DFT results

formula  space group  functional  modulus of rigidity [GPa]  E-modulus [GPa]
FeIrO$_4$  P2/c  r2SCAN  92  237
Hf$_3$O$_{12}$Y$_4$  P$\bar{1}$  r2SCAN  85  220
AlCo$_2$Nd$_2$  Immm  PBEsol  26  70
Al$_2$MgSi$_2$  P$\bar{3}$m1  r2SCAN  40  100
AsSSc  Pnma  r2SCAN  40  97
CFLa  C2/m  r2SCAN  41  108
AgCa$_2$O$_3$  C2/m  r2SCAN  58  148
BiLuO$_3$  R3c  r2SCAN+rVV10  26  72
Cu$_{16}$Mg$_6$Si$_7$  Fm$\bar{3}$m  r2SCAN  65  165
B$_2$Gd$_3$Ni$_7$  P6$_3$/mmc  r2SCAN  70  180
La$_2$P$_6$Pd$_{21}$  Fm$\bar{3}$m  r2SCAN  39  108
AgHg$_2$InSe$_4$  Cm  r2SCAN  13  36